Calculated properties

MoWSe3Te (space group P3m1) / HSE06@PBE / calculated largest gap near E_F 0.991 eV / calculated E_LUMO − E_HOMO 0.991 eV
Au, (111) film, about 12 Å thick, with Ag for the outermost Au / DFT-PBEsol / nearest-neighbor distance averaged over all atoms 2.868 Å / distance from a substituted site to the nearest host atom in the film 2.864 Å
MoWSi4 (space group P2), substitutional Nb impurity at the W site (site 2 of 3), 1 in every 6 substituted / SevenNet-0+D3(BJ) (machine-learned potential) / substitution energy -0.5 eV
MoSSe (space group Cm), sheet, 1 ML / rev-vdW-DF2 / electron band mass 0.57 m_0
AlRu2Ta(110) (space group P4/mmm), thickness t = 4.4 Å / DFT-PBEsol (remark: doubtful: it includes the strain energy of another functional's geometry) / surface formation energy 2.7 J/m²
Al2GaInN4 (space group Cm), neutral Al-on-Ga antisite defect, 32-atom cell, μ_i = μ_i(pure element) / optB88-vdW (remark: doubtful: it includes the strain energy of another functional's geometry) / energy of formation -2.4 eV
CsAg3S2 (space group C2/m), (100) surface, 7.3 Å film / PBE+D4 / IP 4.1 eV
CuPt-ordered AlInP2, neutral P monovacancy (next to 3 Al and 1 In), 28-atom cell, μ_i = μ_i(pure element) / DFT-PBE / energy of formation 3.7 eV
SnCu3 (space group P63/mmc), substitutional In impurity at the Sn site, 1 in every 6 substituted / PET-OMAD-S (machine-learned potential) / substitution energy 0.0 eV
Al2PAs(100) (space group P-4m2), thickness t = 6.0 Å / DFT-PBE / calculated smallest direct gap 0.554 eV
InBP2 (space group P-4m2), substitutional Zn impurity at the In site, 1 in every 8 substituted / PBE+D3 / substitution energy -0.8 eV
Mo2S3Se (space group Pm), sheet, 1 ML / r²SCAN+D3(BJ) (remark: doubtful) / IP 6.2 eV